crystal	system	functional	N 2p weight in the hole orbital created by vertical ionization [%]	H 1s weight in the hole orbital created by vertical ionization [%]	La 5d weight in the hole orbital created by vertical ionization [%]	√⟨r²⟩ of the orbital emptied upon vertical ionization [Å]
gaseous La(NMe2)2(OH)	name: bis(dimethylamido)(hydroxo)lanthanum	ωB97M-V//ωB97X-D3(BJ)	72	18	5	1.8